Simulation summary

Crystal  Symmetry  Case  Theory  Remark  Result
the aqueous cleavage of the Si-C bond of SiF3-CH3 (a cluster model of a low-k organosilicate) by acid hydrolysis with H3O⁺  -  6 further explicit waters, etchant at 1 mol/L, associative path  ωB97M-V/SMD//B3LYP-D4  this method missed its lab check; probably too high, as the hydronium must stay beside the bond  gas-phase electronic component of the free-energy barrier at 25 °C 134.8 kJ/mol; continuum solvation correction ΔΔG_solv to the free-energy barrier at 25 °C -35.6 kJ/mol; ZPE part of the Gibbs barrier (25 °C) 0.9 kJ/mol; thermal enthalpy term in the activation free energy at 25 °C -3.0 kJ/mol; entropy correction (-TΔS) to the Gibbs activation energy at 25 °C 59.7 kJ/mol
gaseous NiCl2(NHMe2)⁺  -  quartet, in loosely held pieces, cation of: dichloro(dimethylamine)nickel  r2SCAN-D4//ωB97X-D3(BJ)  a ground state's spin is unsure  change in electronic energy from quartet to doublet -0.59 eV
gaseous Zr(NMe2)(OH)2  -  name: (dimethylamido)dihydroxozirconium  r2SCAN-D4//ωB97X-D3(BJ)  not checked against measurements  vertical ionization potential 5.97 eV; ionization energy (adiabatic) 5.88 eV; vertical electron affinity -0.01 eV
3C-SiC  -  substitutional vanadium on the carbon site, q = +3, V displaced from the lattice site on relaxation, similar to a vacancy–interstitial complex, without phonon–carrier scattering  HSE06 (partly with r2SCAN force constants) + T-matrix and Boltzmann transport  the same calculation in r2SCAN missed its lab check on dopants that give free carriers; the defect's scattering is probably a little low; may not be converged in the phonon mesh  κ_lat(300 K) at a defect concentration of 1×10¹⁷ cm⁻³ 538 W/m·K; kL (300 K, defect conc. 1e18 cm⁻³) 510 W/m·K; lattice thermal conductivity at 300 K for a defect concentration of 1 × 10¹⁹ cm⁻³ 373 W/m·K; lattice thermal conductivity κL (300 K, 1e20 defects/cm³) 177 W/m·K
Cl on O's site in amorphous InGaZnO4 of low density (5.24 g/cm³)  -  at an O site originally bonded to Zn at 2.02 Å, Zn at 2.04 Å, In at 2.22 Å, In at 2.23 Å, Fermi level at the conduction band minimum, against ½Cl2 and ½O2  r2SCAN  a learned potential made the glass; not checked against measurements; one site in one model  energy of formation for charge state +1 0.78 eV
RuAl  Pm-3m  free-standing 2.32 nm thick (110) film, 11 atomic layers, 300 K, current along [001]  PBEsol on rescaled r2SCAN geometries  not checked against measurements; functionals differ widely on its moments  ballistic conductance divided by width (Gb/W) 35.1 G₀/nm; ballistic electrical conductance divided by cross-section area 1.18 ×10¹⁵ S/m²; ballistic conductance per area normalized to the bulk value 0.918; CRTA conductivity divided by the bulk value at identical τ 0.773
Al(CH3CH(CH2)CH3)2(EtCp) adsorbed on Al/Ni-terminated NiAl(110)  -  -  detailed balance with unit sticking on optB88-vdW//rev-vdW-DF2  the same calculation in rev-vdW-DF2 missed its lab check on binding energies; some starts fell apart, so it may be short-lived  base-10 logarithm of the desorption rate constant in s⁻¹ at 200 °C 4.4; base-10 logarithm of the desorption rate constant in s⁻¹ at 300 °C 6.9; base-10 logarithm of the desorption rate constant in s⁻¹ at 400 °C 8.7
elementary step CH3C(CH)O* + * → CH3C(C)O* + H* on Mo(110)  -  -  harmonic transition-state theory on RPBE//rev-vdW-DF2  -  log10 of the forward rate constant in s⁻¹ at 200 °C 6.8; log10 of the forward rate constant in s⁻¹ at 300 °C 7.9; log10 of the forward rate constant in s⁻¹ at 400 °C 8.7; log10 kb (s⁻¹ per site, unit coverages) at 300 °C 4.3
hydroxylated monoclinic HfO2(-111), with 2.3 terminal OH and 2.3 bridging OH per nm²  -  intact adsorbed benzotriazole, coverage 0.76 per nm²  r2SCAN on r2SCAN+rVV10 geometries  -  vacuum level with the adsorbate relative to that of the adsorbate-free surface -0.79 eV
the reaction Ru(C2H5)(CO)2* → Ru(CO)2* + C2H5* on Ru(10-15)  -  -  RPBE//rev-vdW-DF2  this method puts whole depositions too far uphill  surface reaction energy ΔE, each adsorbate in its own cell -0.38 eV
two-atom system of uncharged Ag and Lu in free space  -  lowest state identified, negative values mean the lutetium end is negative  scalar-relativistic r2SCAN  -  net electric dipole at a pair distance of 1.5 Å 2.55 D; net electric dipole at a pair distance of 1.6 Å 2.76 D; net electric dipole at a pair distance of 1.8 Å 1.25 D; net electric dipole at a pair distance of 2 Å 1.28 D; net electric dipole at a pair distance of 2.2 Å 1.31 D; net electric dipole at a pair distance of 2.4 Å 1.48 D
Cu2TiAl intermetallic  Fm-3m, #225  -  TASK  not checked against measurements  spin-summed Fermi surface area 26.6 Å⁻²; average Fermi velocity 5.84 ×10⁵ m/s; density of states at the Fermi level 0.379 states/(eV atom)